Computed values

DFT (PBEsol) run on TiNbCN (R3m, No. 160), (11-20) surface plane, d_slab = 9.2 Å finished: work function = 3.63 eV
DFT (PBEsol) run on CdMnTe2 (P-3m1, No. 164), (10-10) surface plane, d_slab = 11.0 Å (remark: not the ground state) finished: net moment = 1.22 μB/atom
PBE+D3(BJ) run on Al3GaO6 (R3, No. 146), neutral gallium on the aluminum site (GaAl) (site 2 of 3), relative to the pure elements, supercell of 40 atoms (remark: doubtful: it includes the strain energy of another functional's geometry) finished: defect formation energy = 3.10 eV
DFT (PBEsol) run on RuVO4 (Cmmm, No. 65), (010) surface plane, d_slab = 9.9 Å finished: surface energy = 1.03 J/m2
DFT (PBE) run on zinc blende SiGe, (110) surface plane, hydrogen-terminated film, 9.8 Å thick finished: electron affinity = 3.35 eV
DFT (PBEsol) run on MoPAs (Cmc21, No. 36), (010) surface plane, d_slab = 11.6 Å finished: density of states within about 0.2 eV of the Fermi level = 0.355 states/eV per atom
DFT (PBEsol) run on LaScSi2O7 (C2), neutral Si vacancy, 33-atom cell, from the pure elements (remark: doubtful: it includes the strain energy of another functional's geometry) finished: defect formation energy = 12.39 eV
r2SCAN+D3(BJ) run on Li2Si (R-3m) finished: density of states within about 0.4 eV of the Fermi level = 0.182 states/eV per atom